## moissanite-6H (carborundum), manganese at the silicon position (site 3 of 3), 1/24 substitution
PBEsol+DMFT results
largest persistent d-electron local moment in the paramagnet: 2.983 μB
largest instantaneous d-shell moment m_inst: 3.287 μB

## BaMg₂P₂O₈ [P-3]
SevenNet-0 (machine-learned potential) results
elastic stiffness c44: 21.57 GPa
Poisson's ratio from the Hill-averaged bulk and shear moduli: 0.335
longitudinal wave velocity of the polycrystalline aggregate: 5.652 km/s
isotropic aggregate V_S: 2.816 km/s
θ_D^el: 375.1 K

## wolframite-type nickel(II) molybdate [P2/c], hafnium at the molybdenum position, 1/4 substitution
DFT-r2SCAN results
remark: not the ground state
net spin magnetic moment per cell: 6 μB
highest spin magnetic moment among all atomic sites: 1.417 μB

## Sc4PdPt17Bi2 [I4mm]
DFT-r2SCAN results
lattice parameter a: 5.672 angstrom
lattice parameter c: 24.41 angstrom

## InAu₃Sn₃ [R-3], (0001) face, 11.9 Å thick layer
DFT-r2SCAN results
D(E) averaged from about 0.2 eV below to about 0.2 eV above E_F: 0.382 states/eV per atom

## TaNb₂WS₈ [R3m], neutral tantalum on the niobium site (site 2 of 2), 36-atom supercell, elemental reference states
SevenNet-0 (machine-learned potential) results
remark: doubtful: it includes the strain energy of another functional's geometry
energy of formation: -0.2 eV

## ScPdP [P-62m]
r²SCAN-L results
remark: doubtful: it includes the strain energy of another functional's geometry
formation energy from the elements: -1.2 eV per atom

## KBaSb [F-43m], (110) face, 17.3 Å thick layer
PET-MAD-S 1.6 (machine-learned potential) results
surface energy per unit area: 0.4 J/m²

## SrRu₂SiP [I4mm], (100) face, 8.2 Å thick layer
r²SCAN+D3(BJ)-ATM results
surface energy per unit area: 2.0 J/m²

## Ru2NiAl2 [I4mm]
DFT-PBEsol results
lowest Γ-point phonon frequency excluding acoustic modes (imaginary reported as negative): 140.1 cm^-1

## Pt₄Cu₅Ge [P-1]
DFT-HSE06 results
D(E) averaged from about 0.2 eV below to about 0.2 eV above E_F: 0.227 states/eV per atom

## Fe₂Ge₃ [P-4c2], neutral germanium vacancy (5-fold site), 40-atom simulation cell, Ge-rich chemical potentials
PET-OMat-S (machine-learned potential) results
energy of formation: 2.2 eV

## Ta₁₂VMo₁₁C₄N₁₂ [I4mm]
DFT-PBEsol results
D(E) averaged from about 0.4 eV below to about 0.4 eV above E_F: 0.440 states/eV per atom

## Eu₂PBr [R-3m], (10-10) face, 3.6 Å thick layer
DFT-HSE06 results
spin polarization near E_F: 77.46 %
highest spin magnetic moment among all atomic sites: 6.992 μB

## CrCo3 [P63/mmc], (0001) surface, 5.9 Å film
DFT-PBEsol results
remark: doubtful
E_vac − E_F: 5.1 eV

## Zn₃CdHg₆S₄Te₆ [Pm]
DFT-r2SCAN results
mean atomic volume: 29 A^3/atom

## HfTiNiSi₂ [Pmc2₁]
DFT-PBEsol results
formation energy from the elements: -0.8 eV per atom

## Al₄P₂AsSb [P3m1]
PBEsol+D3(BJ) results
harmonic mean of the directional hole effective masses: 0.278 m₀

## YRh3Cu2 [P6/mmm], neutral O interstitial, 36-atom cell, from the pure elements
DFT-HSE06 results
remark: doubtful: it includes the strain energy of another functional's geometry
energy of formation: -1.8 eV

## SnGeSSe₃ [C2/m], neutral selenium on the tin site, cell size N_atoms = 24
r²SCAN+D3(BJ) results
mean outward relaxation of the nearest neighbours around the defect: -0.016 angstrom
displacement d_max of the most displaced host atom: 0.077 angstrom

## Sr5Si2As [I4/mcm], neutral Sr vacancy (8-fold site), 32-atom cell
DFT-PBEsol results
remark: doubtful: it relaxed to a cell whose proportions differ from the given one's by over 8%
D(E) averaged from about 0.4 eV below to about 0.4 eV above E_F: 0.470 states/eV per atom

## Mg3Nb6O11 [P-3m1], Cr substituting for Mg (6-fold site), 1 in 6
vdW-DF2 results
remark: doubtful
net spin magnetic moment per cell: 2.055 μB

## Rh₂P₂SeS [P2₁]
BEEF-vdW results
formation energy from the elements: -0.6 eV per atom

## YScInAl [F-43m], neutral yttrium vacancy, 32-atom supercell, elemental reference states
DFT-PBEsol results
energy of formation: 1.1 eV

## stannite Cu₂CdSiTe₄ [I-42m]
r²SCAN+rVV10 results
calculated widest band gap in the vicinity of the Fermi level: 0.718 eV
calculated HOMO-LUMO gap: 0.718 eV

## Sr₂TeBr₂ [R-3m], nanosheet, 3-layer slab
HSE06+D3 results
remark: doubtful: the cell may not be fully relaxed
calculated minimum direct energy gap: 4.096 eV

## Hf5TiC2N4 [P-3m1], neutral N vacancy (site 2 of 2), 36-atom cell
PBEsol+DMFT results
largest persistent d-electron local moment in the paramagnet: 0.055 μB
largest instantaneous d-shell moment m_inst: 1.451 μB

## SnGe₅Si₈ [Cm], neutral germanium vacancy (next to 3 Si and 1 Sn), cell size N_atoms = 42
DFT-r2SCAN results
mean outward relaxation of the nearest neighbours around the defect: -0.475 angstrom
displacement d_max of the most displaced host atom: 1.913 angstrom

## U₂Ni₂In [P4/mbm], (100) face, 7.4 Å thick layer
DFT-r2SCAN results
remark: doubtful: the cell isn't fully relaxed
net magnetic moment μ: 1.1 μB per atom

## ytterbium trialuminide (YbAl₃), (311) thin film, thickness ≈ 8 Å, Pb substituted for the outermost Al
DFT-r2SCAN results
E_vac − E_F: 3.7 eV

## NpRh₃ [R-3m]
PBEsol+SOC results
calculated band gap: 0.0 eV
experiment: NpRh3 (Pm-3m): band gap 0 eV (a metal, no gap)

## RbKPdBr₄ [Pmmm]
DD-r²SCANH results
remark: doubtful
calculated widest band gap in the vicinity of the Fermi level: 4.290 eV